Benchmark for hexagonal Mn5Ge3 (P63/mcm)

Lattice constant a: calculated: GGA-PBEsol 7.023 Å | lab: 7.184 Å (hexagonal); 7.197 Å (D8_8)